Formula & Space group & System & Method & Remark & Result \\
\hline
TaBGe$_2$ & R3m, #160 & on the lattice of VBGe2 & DFT-LDA & - & density of states within about 0.2 eV of the Fermi level 0.486 states/eV per atom; mean Fermi velocity 5.618 10⁵ m/s \\
MnFePt6 & P4/mmm & - & revPBE & - & density of states within about 0.2 eV of the Fermi level 0.802 states/eV per atom; spin polarisation near the Fermi level 4.57 %; largest spin moment on one atom 3.812 μB \\
IrPtSi$_2$ & Pmn2$_1$, #31 & +1% biaxial strain in the (001) plane & DFT (PBEsol) & - & density of states within about 0.2 eV of the Fermi level 0.134 states/eV per atom; energy relative to the unstrained cell 3.274 meV/atom; mean in-plane stress, positive in tension 3.646 GPa \\
CSi$_7$ & Pm, #6 & -1.5% uniaxial strain along [100] & GFN1-xTB (tight binding) & - & density of states within about 0.2 eV of the Fermi level 0.038 states/eV per atom; energy relative to the unstrained cell 2.442 meV/atom; uniaxial stress, positive in tension -2.774 GPa \\
Ru$_5$W$_2$Ta$_3$ & P2/m, #10 & - & DFT (PBE) & - & density of states within about 0.2 eV of the Fermi level 0.629 states/eV per atom \\
Ge$_4$S$_4$Te$_3$Se & - & ultrathin sheet & DFT (PBEsol) & - & density of states within about 0.2 eV of the Fermi level 0.471 states/eV per atom \\
TaNbAl6 & C2/m & - & rSCAN & - & density of states within about 0.2 eV of the Fermi level 0.117 states/eV per atom \\
NiCoSi$_4$ & R$\bar{3}$m, #166 & +1% biaxial strain in the (10-10) plane & DFT (PBE) & - & density of states within about 0.2 eV of the Fermi level 0.183 states/eV per atom \\
TiHfSe$_4$ & - & ultrathin sheet, +1% uniaxial strain along a shortest lattice vector & DFT-LDA & doubtful & density of states within about 0.2 eV of the Fermi level 0.158 states/eV per atom \\
MoV$_2$TaO$_6$ & R3, #146 & -1% uniaxial strain along [0001] & DFT (PBE) & - & density of states within about 0.2 eV of the Fermi level 0.474 states/eV per atom; spin polarisation near the Fermi level 76.03 %; largest spin moment on one atom 1.478 μB; energy relative to the unstrained cell 0.741 meV/atom; uniaxial stress, positive in tension -2.059 GPa \\
rock-salt ScN & - & -2.4% uniaxial strain along [110] & AM05 & - & density of states within about 0.2 eV of the Fermi level 0.033 states/eV per atom; energy relative to the unstrained cell 8.406 meV/atom; uniaxial stress, positive in tension -10.07 GPa \\
NbTi$_4$N$_5$ & I4/m, #87 & - & DFT (PBE) & - & density of states within about 0.2 eV of the Fermi level 0.396 states/eV per atom \\